First-principles data

crystal, system, theory, remark, isotropic hyperfine coupling constant of ¹⁷⁷Hf [MHz], ¹⁷⁷Hf anisotropic hyperfine parameter b (A∥ = a + 2b) [MHz]
ferroelectric orthorhombic HfO2, "Lu at the Hf position, charge +1, spin 1, about C1 symmetry, nucleus: Hf with 7 O at 2.02 to 2.18 Å, 3.13 Å from the atom with the most spin", HSE06, "a lower, rearranged state exists; the electron may be partly the host's own; the isotropic part lacks core polarization", -14.3, 0.38